Computed values

1. bare W(110), reaction Ta(NMe2)5 → Ta(NMe2)4* + NMe2* (Ta(NMe2)5 = pentakis(dimethylamido)tantalum) at a full inhibitor layer of acetic acid (bound by AcOH → C2H3O2* + ½ H2; 7.4 per nm²), less one molecule per cell,, 1.48 nm² cell, gas at 10 Pa: transition-state theory on optB88-vdW//r2SCAN+rVV10 (remark: not checked against measurements; from a constrained structure, not a true saddle; the final products' energy is unknown; the inhibitors move aside, over an unknown barrier; with estimated vibrations) base-10 logarithm of the per-site net rate in s⁻¹ at 150 °C, assuming no competing reactions -76.9, base-10 logarithm of the per-site net rate in s⁻¹ at 250 °C, assuming no competing reactions -63.4, base-10 logarithm of the per-site net rate in s⁻¹ at 350 °C, assuming no competing reactions -54.2
2. amorphous Al2O3 surface bearing 7.2 OH groups per nm², reaction O-H* + MoO2Cl2 → O-MoO2Cl* + HCl at a full inhibitor layer of CF3C2H4SH (bound by CF3C2H4SH + OH* → C3H4SF3* + H2O; 2.7 per nm²), less one molecule per cell,, in-plane cell area 1.11 nm², pressure of the gas 10 Pa: transition-state theory on rev-vdW-DF2//r2SCAN+rVV10 (remark: not checked against measurements; from a constrained structure, not a true saddle; one patch of a glass that a learned potential made; the slab has a lower form; with estimated vibrations) base-10 logarithm of the per-site net rate in s⁻¹ at 250 °C, assuming no competing reactions -2.0, base-10 logarithm of the per-site net rate in s⁻¹ at 400 °C, assuming no competing reactions -1.6, base-10 logarithm of the per-site net rate in s⁻¹ at 550 °C, assuming no competing reactions -1.3
3. amorphous Si3N4 with surface densities of 4.3 NH2 and 4.3 NH per nm², reaction Ru(tmm)(CO)3 → Ru(tmm)(CO)2* + CO (Ru(tmm)(CO)3 = tricarbonyl(trimethylenemethane)ruthenium) at a full inhibitor layer of butylamine (bound by BuNH2 → C4H11N*; 1.7 per nm²), in-plane cell area 1.16 nm², pressure of the gas 10 Pa: transition-state theory on r2SCAN+rVV10 (remark: not checked against measurements; an unconfirmed saddle; its edge-sharing tetrahedra may be unusually reactive; one patch of a glass that a learned potential made; the reference layer relaxed to a lower form; the slab has a lower form; with estimated vibrations) base-10 logarithm of the per-site net rate in s⁻¹ at 150 °C, assuming no competing reactions -14.0, base-10 logarithm of the per-site net rate in s⁻¹ at 250 °C, assuming no competing reactions -11.4, base-10 logarithm of the per-site net rate in s⁻¹ at 350 °C, assuming no competing reactions -9.6
4. clean TiN(100), reaction [C4H7O]* + Mo(NtBu)2(NMe2)2 → NMe2* + [C4H7O]Mo(NtBu)2(NMe2)* (Mo(NtBu)2(NMe2)2 = bis(tert-butylimido)bis(dimethylamido)molybdenum) at a full inhibitor layer of butanal (bound by butanal → C4H7O* + ½ H2; 5.6 per nm²), less one molecule per cell,, in-plane cell area 1.78 nm², pressure of the gas 10 Pa: transition-state theory on r2SCAN+rVV10 (remark: not checked against measurements; a product has no bond to the surface, and might desorb; an unconfirmed saddle; other bonds change too; with estimated vibrations) base-10 logarithm of the per-site net rate in s⁻¹ at 150 °C, assuming no competing reactions -22.4, base-10 logarithm of the per-site net rate in s⁻¹ at 250 °C, assuming no competing reactions -19.5, base-10 logarithm of the per-site net rate in s⁻¹ at 350 °C, assuming no competing reactions -17.8
5. amorphous Ta2O5 with 4.7 OH per nm², reaction O-H* + HfCl4 → O-HfCl3* + HCl at a full inhibitor layer of trimethoxy(propyl)silane (bound by Si(nPr)(OMe)3 + H* → SiC5H13O2* + CH4O; 1.6 per nm²), less one molecule per cell,, 1.27 nm² cell, gas at 10 Pa: transition-state theory on r2SCAN+rVV10 (remark: not checked against measurements; one patch of a glass that a learned potential made; the slab has a lower form; with estimated vibrations) base-10 logarithm of the per-site net rate in s⁻¹ at 150 °C, assuming no competing reactions 4.1, base-10 logarithm of the per-site net rate in s⁻¹ at 250 °C, assuming no competing reactions 4.1, base-10 logarithm of the per-site net rate in s⁻¹ at 350 °C, assuming no competing reactions 4.1
6. amorphous SiO2 surface bearing 4.1 OH groups per nm², reaction Mo(cht)(CO)3 → Mo(cht)(CO)2* + CO (Mo(cht)(CO)3 = tricarbonyl(cycloheptatriene)molybdenum) at a full inhibitor layer of (dimethylamino)trimethylsilane (bound by SiMe3(NMe2) + H* → SiC3H9* + C2H7N; 2.8 per nm²), less one molecule per cell,, in-plane cell area 1.45 nm², pressure of the gas 10 Pa: transition-state theory on rev-vdW-DF2//r2SCAN+rVV10 (remark: not checked against measurements; from a constrained structure, not a true saddle; one patch of a glass that a learned potential made; the slab has a lower form; with estimated vibrations) base-10 logarithm of the per-site net rate in s⁻¹ at 150 °C, assuming no competing reactions -18.6, base-10 logarithm of the per-site net rate in s⁻¹ at 250 °C, assuming no competing reactions -15.3, base-10 logarithm of the per-site net rate in s⁻¹ at 350 °C, assuming no competing reactions -13.0
7. amorphous TiO2 with 4.1 OH per nm², reaction O-H* + Ru(PhEt)(Et-chd) → O-Ru(PhEt)(Et-chd·H)* (Ru(PhEt)(Et-chd) = (1-ethyl-1,4-cyclohexadiene)(ethylbenzene)ruthenium), 1.46 nm² cell, gas at 10 Pa: transition-state theory on optB88-vdW//r2SCAN+rVV10 (remark: r2SCAN+rVV10 missed its lab check on sticking probabilities; a higher saddle may lie on the way; a lower path may exist; crowded by its periodic images; one patch of a glass that a learned potential made; the product can fall back, so it assumes a further step that takes 1 s; the saddle covers only part of the step) base-10 logarithm of the per-site net rate in s⁻¹ at 150 °C, assuming no competing reactions -0.1, base-10 logarithm of the per-site net rate in s⁻¹ at 250 °C, assuming no competing reactions -0.6, base-10 logarithm of the per-site net rate in s⁻¹ at 350 °C, assuming no competing reactions -2.7, base-10 logarithm of the per-site net rate in s⁻¹ at 450 °C, assuming no competing reactions -4.5
8. a-MoO3 with 4.1 OH/nm² (Mo native oxide model), reaction O-H* + Mo(NtBu)2(NMe2)2 → O-Mo(NtBu)(NHtBu)(NMe2)2* (Mo(NtBu)2(NMe2)2 = bis(tert-butylimido)bis(dimethylamido)molybdenum), in-plane cell area 1.46 nm², pressure of the gas 10 Pa: transition-state theory on HSE06-D3(BJ)//r2SCAN+rVV10 (remark: r2SCAN+rVV10 missed its lab check on sticking probabilities; a lower path may exist; an electron probably moves on adsorption; one patch of a glass that a learned potential made; the adsorbed molecule is an ion; the product can fall back, so it assumes a further step that takes 1 s; with estimated vibrations) base-10 logarithm of the per-site net rate in s⁻¹ at 150 °C, assuming no competing reactions -1.3, base-10 logarithm of the per-site net rate in s⁻¹ at 250 °C, assuming no competing reactions -2.1, base-10 logarithm of the per-site net rate in s⁻¹ at 350 °C, assuming no competing reactions -4.6, base-10 logarithm of the per-site net rate in s⁻¹ at 450 °C, assuming no competing reactions -6.7